Computed values

- PtSiS in P213: G₀W₀@r²SCAN electron complexity factor (G0W0) 10.3, G0W0 electron effective mass along the lightest direction 1.42 mₑ, G₀W₀ conduction-band effective mass in the heavy-mass direction 1.42 mₑ, assured n-type complexity factor calculated with G0W0 10.3, assured electron density-of-states effective mass (G0W0) 6.74 mₑ